Compound  Case  Functional  Remark  Core-level Co 2p3/2 binding-energy shift (relative to the substrate's own line) [eV]
bare (0001)-oriented cobalt surface  surface Co atom (bonded to 9 Co, and to N of the adsorbate; 0.2 Å above the adsorbate-free surface's top heavy atom) beside intact adsorbed 1,2,4-triazole, coverage = 1.19/nm2  RPBE ΔSCF on r2SCAN+rVV10 geometries  its lab check passed, but had no case like this; about the mean of a spin-split line  -0.08